BeTe (F-43m), temperature: 300 / Boltzmann equation in the hybrid HSE06 / average κL at 300 K (HSE06, BTE): 87.28 W/m·K / smallest principal value of the HSE06 BTE lattice thermal conductivity tensor at 300 K: 87.28 W/m·K / κL,max/κL,min at 300 K (HSE06, BTE): 1.00 / HSE06-BTE average phonon linewidth normalized by frequency at 300 K: 0.18 % / coherence fraction κC/κL at 300 K (HSE06, BTE): 0.24 %
Ba2YAlO5 (P2_1/m, No. 11) / DFT (r2SCAN) / modulus of elasticity in shear: 54 GPa / elastic modulus (E): 133 GPa
In(SeO3)Br (Pnma, No. 62) / DFT (r2SCAN) / formation energy from the elements: -1.1 eV atom⁻¹
GaAlS3 (Cc, No. 9) / DFT (r2SCAN) / calculated density: 2.92 g cm⁻³ / energy relative to the most stable decomposition products: 10 meV per atom / cohesive energy Ec: 4.08 eV atom⁻¹
Ti3Po2O10 (C2/c) / DFT (r2SCAN) / calculated band-gap energy: 2.6 eV
Be2SiAs2Te (I-4m2, No. 119) / r²SCAN+rVV10 / net spin moment: 0.0 μB per atom
CuPtCl4 (Pbam, No. 55) / r²SCAN+rVV10 / mean atomic volume: 23 Å³/atom
Tl2Pb3O4 (C2/c, No. 15) / DFT (r2SCAN) / net spin moment: 0.0 μB per atom
Na2InAlSn4 (P21) / hybrid DFT (HSE06) / calculated band-gap energy: 0.7 eV
SrBiFeTiO6 (R3, No. 146) / r²SCAN+U / modulus of elasticity in shear: 65.7 GPa / elastic modulus (E): 167 GPa
Ni2MnCl6 (P-3m1, No. 164), temperature: 300 / Boltzmann equation in r²SCAN+U+rVV10 / mean relative phonon linewidth at 300 K (BTE, r2SCAN+U): 2.00 % / wave-like tunneling fraction of the lattice thermal conductivity at 300 K from the Boltzmann transport equation with r2SCAN+U: 3.00 %
Hg2SbI (I-42d, No. 122) / r²SCAN+rVV10 / formation energy from the elements: -0.1 eV atom⁻¹
Y4C3 (I-43d, No. 220) / DFT (r2SCAN) / formation energy from the elements: -0.4 eV atom⁻¹
ZnSn2O3 (Cmc21) / r²SCAN with independent particles and HSE06's gap, at long wavelengths / long-wavelength birefringence in the independent-particle approximation: 0.018 / long-wavelength refractive index (IPA): 2.21
Cs3SrSiSe2S2I (P21/c) / DFT (r2SCAN) / mean atomic volume: 37 Å³/atom
LiPd2Al4 (R3m) / DFT (r2SCAN) / principal plasma energy ratio ħω_p,mid/ħω_p,max: 1 / fraction of incident solar radiation absorbed by a flat surface: 33 % / visible light transmittance of a film 10 nm thick: 31 % / Q_LSP (−ε′/ε″) at 800 nm: 0.99 / spectral reflectance at 800 nm: 69 % / reflectance difference between polarizations at 800 nm: 9 points
MgIn2Se4 (R-3m, No. 166) / HSE06+D3 / formation energy from the elements: -0.9 eV atom⁻¹
AuAlTe2 (I-42d) / hybrid DFT (HSE06) / calculated direct gap Eg^dir: 1.14 eV
Cs2RbKHf2Mo2N8 (Pca21), (100) surface / DFT (r2SCAN) / surface energy γ: 1.3 J/m2
(111) PaOs3B surface (Pm-3m, No. 221) / DFT (r2SCAN) / WF: 4.7 eV
(0001) W2OsN surface (P6_3/mmc, No. 194) / DFT (r2SCAN) / surface energy γ: 2.7 J/m2
CaO2 (I4/mmm), gap: own, wavelength: 589, thickness: 500 / r²SCAN with independent particles and r²SCANh's gap, at long wavelengths / long-wavelength refractive index (IPA): 1.78 / long-wavelength birefringence in the independent-particle approximation: 0.158; vs experiment: refractive index 1.895 (tetragonal, at 589 nm)
SbTe (P-3m1, No. 164) / rev-vdW-DF2 / formation energy from the elements: 0.1 eV atom⁻¹
NiO2 (Fd-3m, No. 227) / r²SCAN+U / modulus of elasticity in shear: 73 GPa / elastic modulus (E): 182 GPa